Simulation summary

Compound  Symmetry  Theory  Result
cubic Zr₉Co₇In₁₄  Fm3̄m  DFT (r2SCAN)  net magnetization 0.053 T; spin polarisation at the Fermi level 13 %
monoclinic Ti₄Mn₂In₅  P2/m  DFT (r2SCAN)  density of electronic states at εF 0.53 per eV per atom
AgPtPuO6  P-31c  DFT (r2SCAN)  conduction-band effective mass 8.70 m₀
tetragonal Zr₂NiPdAu₂In₂  P4̄m2  DFT (r2SCAN)  zirconium 4d occupation number per atom 3.1; centroid of the occupied Zr 4d PDOS (EF = 0) -2.64 eV; nickel 3d occupation number per atom 8.9; centroid of the occupied Ni 3d PDOS (EF = 0) -1.52 eV; palladium 4d occupation number per atom 9.3; centroid of the occupied Pd 4d PDOS (EF = 0) -3.19 eV